At the r²SCAN level, a (011)-oriented Rb2TiO2(OH)2 surface in C2/c shows a surface energy per unit area of 0.24 J/m2. At the r²SCAN level, Ba13Nb14O42 in P-1 shows a bulk modulus K of 187 GPa. According to HSE06, KScTe2 in I4/mcm has a calculated direct gap E_g^dir of 2.09 eV and a calculated band gap with SOC of 2.04 eV. According to r²SCAN, the (0001) surface of hexagonal-diamond Ge in P63/mmc has a surface energy per unit area of 1.35 J/m2. Experimentally, Ge (Fd-3m) has a surface energy of 1.06 J/m² ({111} implied). At the r²SCAN, quasi-harmonic to first order level, SrLa2W2ReN9 in P3c1 shows a mean linear thermal expansion coefficient at 300 K from r2SCAN of 6.7 ppm/°C, an average linear thermal expansion coefficient from 300 to 1000 K calculated with r2SCAN of 7.3 ppm/°C, a r2SCAN Grüneisen parameter γ at 300 K of 1.29 and a r2SCAN thermal pressure coefficient at 300 K of 3.14 MPa/K. At the r²SCAN level, a dilute O dopant in BaGeC in Cmcm shows a solution energy of O on the C site of 2.39 eV, a ΔH_sol(O on C site) at saturation of 6.87 eV and a relaxation volume of O on the C site of 0.5 Å³. According to r²SCAN, In5Os(BO3)6 in P-3 has a ρ_calc of 6.00 g/cc, an E_compound − E_competing phases of 48 meV atom⁻¹ and an E_coh of 5.76 eV/atom. According to r²SCAN, LiCa2Mg2AlN4 in C2/m has a clamped-ion permittivity ε_∞ computed with the r2SCAN functional of 5.03.